Calculated properties

## ordered Hf0.75Zr0.25O2 [I-42m, tetragonal], Hf_i defect
r2SCAN with HSE06 band edges results
remark: further charges may be stable
number of unpaired spins in charge state +4: 0.00
number of unpaired spins in charge state +2: 0.00
number of unpaired spins in charge state +1: 1
number of unpaired spins in charge state 0: 0.00

## IrSiS [P21/c, monoclinic], Vac_Si defect
r2SCAN with HSE06 band edges results
remark: further charges may be stable
number of unpaired spins in charge state +1: 1
number of unpaired spins in charge state -1: 1

## α-Al2O3, N_O defect
r2SCAN with HSE06 band edges results
remark: further charges may be stable
number of unpaired spins in charge state +3: 0.00
number of unpaired spins in charge state +2: 1
number of unpaired spins in charge state 0: 1
number of unpaired spins in charge state -1: 0.00

## C4H6AgN3 [I-42d, tetragonal], Vac_N defect, site 8d at 0.02 0.25 0.12
r2SCAN+rVV10 with HSE06 band edges results
number of unpaired spins in charge state +1: 0.00
number of unpaired spins in charge state 0: 1
number of unpaired spins in charge state -1: 0.00

## SbO(AsO4) [P212121, orthorhombic], H_i defect
r2SCAN with HSE06 band edges results
remark: further charges may be stable
number of unpaired spins in charge state +1: 0.00
number of unpaired spins in charge state 0: 1

## LaAlO3 [Cmcm, orthorhombic], Vac_O defect, site 8f at 0 0.31 0.09
r2SCAN with HSE06 band edges results
number of unpaired spins in charge state +2: 0.00
number of unpaired spins in charge state +1: 1
number of unpaired spins in charge state 0: 0.00
number of unpaired spins in charge state -1: 1
number of unpaired spins in charge state -2: 2

## KNaS [Pnma, orthorhombic], Vac_K defect
r2SCAN with HSE06 band edges results
remark: further charges may be stable
number of unpaired spins in charge state 0: 1
number of unpaired spins in charge state -1: 0.00

## Na4CdU3N8 [R-3m], In on Cd's site
r2SCAN with HSE06 band edges results
remark: further charges may be stable
number of unpaired spins in charge state +1: 0.00
number of unpaired spins in charge state 0: 1